According to DFT (PBEsol), the band of the C-H stretch of CH2 bonded to C and N (the lower in wavenumber of 2 such; one mode per cell) at the reacting site after the step O-H* + O-Hf(NEtMe)3* → (O)2Hf(NEtMe)2* + HNEtMe (earlier: Hf(NEtMe)4 binds at O-H and loses NEtMe as HNEtMe) on a-SiO2 terminated by OH at an areal density of 4.1 nm⁻² (1.5 nm² cell) (remark: not checked against measurements; one small patch, and a learned potential made the glass; the product may have lower forms) has an infrared intensity (per cell, field normal to the surface) of 30 km/mol.

According to DFT (PBEsol), the band of the bend of SiH bonded to three Si (10 modes per cell) at the reacting site before the step Si-H* + MoO2Cl2 → Si-MoO2Cl* + HCl on Si(110) with a full monolayer of H in on-top sites (1.3 nm² cell) (remark: not checked against measurements) has an infrared intensity (per cell, field normal to the surface) of 4.4 km/mol.